formula	space group	case	functional	remark	formation energy [eV]
molybdenum gallium antimonide (Mo6GaSb)	#200	neutral Sb vacancy, 32-site supercell, all Δμ = 0 relative to the elemental phases	PET-OMat-S (machine-learned potential)	-	2.12
indium aluminum phosphide (InAl2P3)	#156	neutral P on the In site, 24-atom supercell under -2.4% (0001) biaxial strain ({111} of the parent cubic lattice), pure-element chemical potentials	PBE+D3(BJ)	doubtful: it includes the strain energy of another functional's geometry	1.42